{"compound": "monoclinic (P21/c) HfO2 with Co on 6.25% of the cation sites and compensating vacancies on 3.12% of the O sites", "system": "stress-free, one quasi-random Hf30Co2O62 cell", "method": "HSE06", "remark": "not checked against measurements", "mean high-frequency relative permittivity": 4.21}
{"compound": "gas-phase dissociative electron attachment e⁻ + BH(OEt) → BH + OEt⁻", "method": "r2SCAN-D4//ωB97X-D3(BJ)", "remark": "not checked against measurements", "reaction threshold energy from thermochemistry at 0 K [eV]": 3.87}
{"compound": "reaction Ni(dmap)2* + H* → Ni(dmap)* + Hdmap* on Ni(111)", "system": "Hdmap: 1-dimethylamino-2-propanol, dmap: 1-dimethylamino-2-propoxide", "method": "r2SCAN+rVV10//rev-vdW-DF2", "remark": "this method puts whole depositions too far uphill", "reaction energy for separately adsorbed reactants and products [eV]": 0.66}
{"compound": "bare Si(100) slab with p(2×2) buckled dimer rows", "system": "etch step (*Si)2(*SiBr)SiBr → the surface without it + SiBr2(g) (SiBr2 leaving, with its neighbour's Br; once the site has reacted with 1 Br2), 1.18 nm² cell", "method": "rev-vdW-DF2//r2SCAN+rVV10", "remark": "not checked against measurements; for the first to leave a perfect terrace; it's only for a move to another site", "E_rxn to the adsorbed product state [eV]": 2.46}
{"compound": "O in place of N at the 180° domain wall on (10-10) in wurtzite AlN", "system": "the zigzag inversion boundary IDB*, charge +1, one defect per 185 Å² of wall, wall moving held flat", "method": "r2SCAN+rVV10", "remark": "not checked against measurements; uncorrected for its images' field, which can attract the wall", "activation energy for the domain wall to step through the defect (easier direction) [eV]": 5.566, "barrier to the wall stepping through the defect in the less favourable direction [eV]": 5.779, "Ea for domain-wall motion past the defect (overall, easy direction) [eV]": 6.170, "ΔE_barrier for the DW to pass the defect, overall, harder direction [eV]": 6.170}
{"compound": "aluminum(III) oxide (Al₂O₃)", "space_group": "R3̄c", "system": "corundum-type structure, in shear on (0001) along [2-1-10], other stresses relaxed", "method": "r2SCAN", "minimum eigenvalue of the acoustic tensor at 17.5% shear strain [GPa]": 12.0}
{"compound": "gaseous BMe2(AsH3)", "system": "name: (arsine)dimethylboron", "method": "ωB97M-V without VV10//ωB97X-D3(BJ)", "permanent electric dipole moment [D]": 1.93}
{"compound": "MgF2(110)", "system": "reaction Mg* + F* + Hhfac(g) → Mg(hfac)* + HF(g) at a top Mg atom (originally bonded to 5 F), 1.58 nm² cell", "method": "rev-vdW-DF2//r2SCAN+rVV10", "remark": "not checked against measurements", "ligand uptake energy (negative = exothermic) [eV]": -0.41}
{"compound": "wurtzite GaN with Gd on 33.3% of the cation sites", "system": "(0001) film at 0% biaxial strain, one quasi-random Ga32Gd16N48 cell, single domain", "method": "r2SCAN+rVV10", "remark": "this method missed its lab check", "piezoelectric charge constant d33,f of a clamped film, perpendicular to the film plane [pm/V]": 7.08}
{"compound": "gallium mononitride (GaN)", "space_group": "P6₃mc", "system": "perfect 1/3⟨11-20⟩ basal screw dislocation, Burgers vector 1/3⟨11-20⟩, line along ⟨11-20⟩, core structure: glide set, reconstructed with a double period, dipole array with cores 16 Å apart", "method": "HSE06 on r2SCAN geometries", "remark": "this method missed its lab check", "highest occupied level relative to the bulk VBM (bulk band gap 3.21 eV) [eV]": 0.87, "lowest unoccupied level relative to the bulk VBM (bulk band gap 3.21 eV) [eV]": 3.17}
{"compound": "decomposition of adsorbed CHNH₂ to adsorbed NH₂ and CH over the Mo/N-terminated (001) surface of β-Mo₂N", "method": "harmonic transition-state theory on optB88-vdW//rev-vdW-DF2", "remark": "the same calculation in rev-vdW-DF2 missed its lab check on barriers", "200 °C forward rate constant, log10(k/s⁻¹)": 8.5, "300 °C forward rate constant, log10(k/s⁻¹)": 9.4, "400 °C forward rate constant, log10(k/s⁻¹)": 10.0, "300 °C reverse rate constant per site at unit coverages, log10(k/s⁻¹)": -2.1}
{"compound": "gas-phase dissociative electron attachment e⁻ + SnMe3(SiCl3) → SnMe3 + SiCl3⁻", "method": "r2SCAN-D4//ωB97X-D3(BJ)", "remark": "not checked against measurements", "reaction threshold energy from thermochemistry at 0 K [eV]": 0.08}
{"compound": "clean Co(0001)", "system": "tricarbonyl(2,3-dimethylbutadiene)ruthenium adsorbed, 0.84 nm² cell", "method": "transition-state theory on rev-vdW-DF2//r2SCAN+rVV10", "remark": "this method missed its lab check on desorption", "Arrhenius E_des for intact molecular desorption at 250 °C [eV]": 2.53, "common logarithm of k_des in s⁻¹ for the molecularly adsorbed species leaving intact at 150 °C": -10.1, "common logarithm of k_des in s⁻¹ for the molecularly adsorbed species leaving intact at 250 °C": -4.3, "common logarithm of k_des in s⁻¹ for the molecularly adsorbed species leaving intact at 350 °C": -0.4, "common logarithm of k_des in s⁻¹ for the molecularly adsorbed species leaving intact at 450 °C": 2.4}
{"compound": "amorphous 1:3:2 indium-gallium-zinc oxide", "system": "O atom (bonded to 2 In, 1 Ga and 1 Zn at 1.85 to 2.32 Å), defect-free, quenched sample 7", "method": "HSE06 on r2SCAN geometries", "remark": "such values missed their lab check; a learned potential made the glass", "¹⁷O quadrupolar coupling constant C_Q [MHz]": -2.90}
{"compound": "ruthenium (0001) surface with an ordered (2×2) oxygen adlayer in hcp hollows at 1/4 monolayer coverage", "system": "reaction Ru(EtCp)2 → Ru(EtCp)* + EtCp* (Ru(EtCp)2 = bis(ethylcyclopentadienyl)ruthenium), 1.01 nm² cell", "method": "rev-vdW-DF2//r2SCAN+rVV10", "remark": "r2SCAN+rVV10 missed its lab check on barriers; a structure isn't fully relaxed; crowded by its periodic images; the saddle may be that of another motion", "reaction barrier from the adsorbed state [eV]": 1.76}
{"compound": "gaseous Te(vinyl)2⁺", "system": "doublet, cation of: divinyltellurium", "method": "ωB97X-D3(BJ)", "Te Hirshfeld charge [e]": 0.64, "Hirshfeld charge on each vinyl ligand [e]": 0.18, "Hirshfeld atomic spin population of tellurium": 0.68, "Hirshfeld spin population on each vinyl ligand": 0.16}
{"compound": "gaseous SnMeI2", "system": "name: diiodo(methyl)tin", "method": "binary-encounter-Bethe (BEB) theory on Hartree-Fock orbitals with an ωB97M-V threshold", "remark": "not checked against measurements", "total electron ionization cross section at 10 eV [Å²]": 0.355, "total electron ionization cross section at 12 eV [Å²]": 2.06, "total electron ionization cross section at 15 eV [Å²]": 5.28, "total electron ionization cross section at 20 eV [Å²]": 9.68, "total electron ionization cross section at 30 eV [Å²]": 14.6, "total electron ionization cross section at 50 eV [Å²]": 17.3}
{"compound": "silicon(IV) oxide (SiO₂)", "space_group": "P3₁21", "system": "α-quartz structure, in shear on (0001) along [-12-10], other stresses relaxed", "method": "r2SCAN", "remark": "the indices depend on the axes' setting, which may be turned 180° about c from the usual one", "min. optical phonon freq. (Γ point, 7% shear strain, imaginary if < 0) [THz]": 3.20, "min. optical phonon freq. (Γ point, 10.5% shear strain, imaginary if < 0) [THz]": 2.56}
{"compound": "Al(CH₃)Br₂ adsorbed on the Al/Sc-terminated Al₃Sc(111) surface", "method": "detailed balance with unit sticking on optB88-vdW//rev-vdW-DF2", "remark": "the same calculation in rev-vdW-DF2 missed its lab check on binding energies; some starts fell apart, so it may be short-lived", "log10 k_des (s⁻¹) at 200 °C": -3.1, "log10 k_des (s⁻¹) at 300 °C": 0.3, "log10 k_des (s⁻¹) at 400 °C": 2.7}
{"compound": "isolated neutral Ba–Re diatomic system", "system": "lowest electronic state found, relative to the separate atoms", "method": "scalar-relativistic MP2", "remark": "not checked against measurements; lacks spin-orbit coupling, which matters here; far from CCSD(T), as second order isn't enough", "interatomic potential at 1.8 Å [eV]": 6.567}
{"compound": "a-InGaZnO₄ (low density, 5.53 g/cc)", "system": "O atom (bonded to 2 In and 1 Ga; 3.75 Å from the defect) at an O vacancy (charge 0; the missing O was bonded to 2 In and 1 Ga; nearest metals In at 1.9 Å, In at 2.0 Å, Ga at 2.9 Å, Zn at 3.9 Å and Zn at 4.0 Å)", "method": "r2SCAN", "remark": "not checked against measurements; a learned potential made the glass; with the core hole its sign may differ", "O 1s XPS binding energy shift (initial-state approximation) referenced to the mean of all O sites in the defect-free film [eV]": -0.40, "initial-state oxygen 1s core-electron binding energy minus that of the same atom without the defect [eV]": -0.12}
{"compound": "bare Pd(110)", "system": "recoil ejection of Pd from the surface, kick along the outward normal to the Pd atom, which has 7 Pd-Pd bonds to the surface and is outermost, 0.86 nm² cell at 0 K, one trajectory after a recoil of 5.061 eV", "method": "r2SCAN molecular dynamics", "height of the Pd atom above its initial position at 17.2 fs [Å]": 0.51, "height of the Pd atom above its initial position at 36.91 fs [Å]": 1.05, "height of the Pd atom above its initial position at 59.46 fs [Å]": 1.58, "height of the Pd atom above its initial position at 81.36 fs [Å]": 2.02, "height of the Pd atom above its initial position at 113 fs [Å]": 2.55, "height of the Pd atom above its initial position at 148.98 fs [Å]": 3.04}
{"compound": "zinc-blende Si₀.₅Ge₀.₅", "system": "complex of Si-site B and a missing Si atom (B_Si–v_Si), an ordered alloy, in its lowest form at each charge", "method": "DD-r2SCAN", "remark": "not checked against measurements", "minimum principal component of the elastic dipole tensor for q = 0 (positive = expansive) [eV]": -19.0, "P2 (q = 0), elastic dipole tensor eigenvalue with P1 ≤ P2 ≤ P3 (positive for expansion) [eV]": -11.2, "largest principal value of the elastic dipole tensor in charge state 0 (positive for lattice expansion) [eV]": -8.0}
{"compound": "Co at the Σ11 (332)[11̄0] STGB in fcc Cu", "system": "substituting for Cu, 3.34 solute atoms per nm²", "method": "LDA + Landauer transport", "remark": "the same calculation in r2SCAN missed its lab check on pure metals' clean boundaries; the solute hardly binds there; the solute's site lies off the boundary plane; what a magnetic solute adds depends strongly on the functional; may not be converged", "ΔγGB (specific resistance change from the clean GB) [fΩ m²]": 0.14, "specific resistance [fΩ m²]": 0.318, "electron reflection coefficient R (mean) [%]": 26.3, "G/A (Landauer) [×10¹⁵ S/m²]": 0.8280}
{"compound": "Al(CH₃)₂F adsorbed on the Al/Rh-terminated RhAl(110) surface", "method": "optB88-vdW//rev-vdW-DF2", "remark": "the same calculation in rev-vdW-DF2 missed its lab check", "surface binding energy of the adsorbate, Eb (negative if bound) [eV]": -1.68, "formation energy ΔEf with respect to solid aluminum and gaseous CH₄, HF and H₂ [eV]": -2.02}
{"compound": "superlattice intrinsic stacking fault on (1 1 1) with displacement vector 1/3[-1 -1 2] in L12 Al3Lu", "method": "r2SCAN", "excess volume per unit area [Å]": -0.14, "nearest-neighbor Al-Al distance (shortest) [Å]": 2.71, "minimum Al–Lu separation [Å]": 2.93, "nearest-neighbor Lu-Lu distance (shortest) [Å]": 4.08}
{"compound": "4H-SiC(112̄0)/SiO₂ interface structure", "system": "Si dangling bond (backed by three C) with added F (charge 0; 0.2 Å into the 4H-SiC from the interface; nearest its centre are F at 0.8 Å, Si at 0.8 Å and C at 2.2 Å) in a stack", "method": "PBEsol on HSE06 geometries", "remark": "atoms' shifts narrowly missed their lab check; one small model of the interface", "defect-induced C 1s BE shift in the initial-state approximation (one atom, 3.0 Å from the defect center) [eV]": 0.00, "defect-induced chemical shift of the oxygen 1s binding energy (initial state, one atom, lower-valued of 2 environments at 3.1 Å from the defect centre) [eV]": -0.11, "defect-induced chemical shift of the oxygen 1s binding energy (initial state, one atom, higher-valued of 2 environments at 3.1 Å from the defect centre) [eV]": -0.05, "defect-induced initial-state Si 2p binding-energy shift averaged over 2 atoms 3.2 Å from the defect center [eV]": 0.03, "defect-induced C 1s BE shift in the initial-state approximation (one atom, 3.2 Å from the defect center) [eV]": -0.03, "defect-induced O 1s BE shift in the initial-state approximation (one atom, 3.5 Å from the defect center) [eV]": -0.01}
{"compound": "Pca2_1 HfO₂ (100) slab in vacuum (4 cation layers)", "system": "polar axis c, with 2 H2O taken up on each face per 25 Å² cell", "method": "PBEsol on r2SCAN+rVV10 geometries", "remark": "the same calculation in r2SCAN+rVV10 missed its lab check", "surface formation energy (mean of both faces, relative to the crystal and free H2O at 0 K) [J/m²]": -0.11, "binding energy per adsorbed H₂O relative to the pristine film (negative for favorable binding) [eV]": -1.344}
{"compound": "gas-phase reaction Si(CH3)3(NHSi(CH3)3) + HOSiH2OSiH2OH → Si(CH3)3(OSiH2OSiH2OH) + Si(CH3)3(NH2)", "system": "second reactant: a molecular model of a pair of neighbouring silanols; surface modeled: silica", "method": "PW6B95-D3(BJ)//ωB97X-D3(BJ)", "remark": "not checked against measurements; a proton relay through the neighboring OH wasn't searched, and can be far lower", "enthalpy of the singlet transition state relative to the separated reactants at 298 K [kJ mol⁻¹]": 49.7}
{"compound": "first transition state encountered when aqueous F⁻ breaks the Si-O bond of Si(OSiH₃)₂Cl-OSiH₃ (a cluster representing SiO₂)", "system": "3 further explicit waters, etchant at 1 mol/L, associative path; at this point: Si-F forms", "method": "B3LYP-D4/C-PCM", "distance between the central Si and the leaving O [Å]": 1.617, "magnitude of the imaginary wavenumber [1/cm]": 109, "Si-F distance (forming bond) [Å]": 2.388, "∠(forming bond, bond to LG) [degrees]": 79}
{"compound": "the reaction MoO2Cl* → MoO2* + Cl* on Si-terminated tetragonal MoSi2(112)", "method": "RPBE//rev-vdW-DF2", "remark": "the surface itself rearranges", "Ea from the adsorbed reactant [eV]": 0.38}
{"compound": "diamond (carbon)", "system": "substitutional Cu impurity (Cu_C), charge 0, spin 3/2, about Td symmetry, nucleus: C with 4 C at 1.54 to 1.55 Å, 2.96 Å from the atom with the most spin, mean of 12 alike", "method": "r2SCAN on HSE06 geometries", "Voronoi spin population of the atom [electrons]": 0.012}